compound & system & theory & remark & result \\
\hline
vacuum-separated ZrO$_{2}$ (001) slab containing 6 cation planes and constructed from the non-centrosymmetric orthorhombic structure (space group Pca2_1) & polar axis c, 1×2 cell, with 3 × (F⁻ added on the positive face and O replaced by F on the negative face) per 53 Å² cell & PBEsol on r2SCAN+rVV10 geometries & not checked against measurements; includes the effect of the field from its faces' net charge; it may have no barrier to the lower form; rough, as the bare film leaves this phase; only metastable & reaction energy ΔE$_{r}$ of the bare film with HF, releasing H$_{2}$O, per pair of charges placed on the faces (negative if exothermic) -2.092 eV \\
free-standing (110) slab of tetragonal (P42/nmc) Hf$_{0.5}$Zr$_{0.5}$O$_{2}$ with 6 cation layers & indexed on a 3.6 × 3.6 × 5.2 Å cell, Hf and Zr in alternate planes, with 1 × (O replaced by NH) on each face per 26 Å² cell & r2SCAN on r2SCAN+rVV10 geometries & not checked against measurements; the bare film is only metastable; it may have no barrier to the lower form; only metastable & reaction energy relative to the bare film per O replaced by NH, with NH$_{3}$ consumed and H$_{2}$O released (negative if favorable) 0.912 eV \\
a free-standing (111) film of 5 cation layers cut from rhombohedral (R3) HfO2 & indexed on a 5.1 × 5.1 × 5.1 Å cell, with 2 × (O replaced by 2 F) on each face per 44 Å² cell, faces named by its polarization as cut & LDA on r2SCAN+rVV10 geometries & not checked against measurements; the film left that phase as it relaxed, and what it became depends on the search; rough, as the bare film leaves this phase & E(products) − E(reactants) per O replaced by 2 F when the clean slab reacts with HF and liberates H$_{2}$O -2.173 eV \\
free-standing wz-ZnO(0001) (bulk space group P6_3mc, thickness of 6 cation layers) & 2×2 cell, with 4 × (OH⁻ added on the positive face and H⁺ added on the negative face) per 36 Å² cell & r2SCAN+rVV10 & not checked against measurements; unsure, as the film's gap is nearly or fully closed in r2SCAN+rVV10; without spin, though a triplet is lower in r2SCAN+rVV10; includes the effect of the field from its faces' net charge; the bare film is only metastable & reaction energy relative to the bare film per pair of charges added to the surfaces, with uptake of H$_{2}$O (negative if favorable) -0.855 eV \\